DFT results

MACE-MPA-0 (machine-learned potential) gives wurtzite indium monoantimonide (-0.5% biaxial strain in the (11-20) plane) a lowest ω<sub>opt</sub>(Γ) (< 0 if imaginary) of 34.72 1/cm.